Crystal & Space group & lab value & Theory & Result \\
\hline
potassium gold selenide (KAuSe) & Cmcm & - & hybrid DFT (HSE06) & calculated direct gap Eg^dir 3.08 eV \\
monoclinic NiP2 & C2/c & band gap 0.5 eV (monoclinic, polycrystal, thermal gap, extrapolated to 0 K, resistivity versus temperature) & DFT (PBE) & calculated direct gap Eg^dir 0.37 eV \\
platinum titanium oxide (PtTiO4) & Imma & - & hybrid DFT (HSE06) & calculated direct gap Eg^dir 3.35 eV; D_calc 6.65 g/cm^3; decomposition energy (negative if stable) 166 meV per atom \\
calcium beryllium nitride (CaBe2N2) & I4/mcm & - & DFT (r2SCAN) & calculated direct gap Eg^dir 3.02 eV \\